First-principles data

With rVV10, we obtain for Cl3GeH4N (No. 146) (P = 0.5 GPa) (remark: doubtful: it relaxed to a cell whose proportions differ from the given one's by over 8%; without LO-TO splitting) an ω_max(Γ) of 3274 cm⁻¹.